{"compound": "HfO4Zr", "space_group": "Pc, monoclinic", "system": "Ga–La defect pair (Ga(Hf)–La(Zr)), polar orthorhombic phase, Hf and Zr in alternate (001) planes, charge -1, spin 1/2, about C1 symmetry, nucleus: Zr with 7 O at 2.05 to 2.30 Å, 2.15 Å from the atom with the most spin", "method": "DD-PBE0 on HSE06 geometries", "remark": "this charge is never the stable one; the isotropic part lacks core polarization", "⁹¹Zr anisotropic hyperfine coupling constant b (A∥ = a + 2b) [MHz]": -0.41}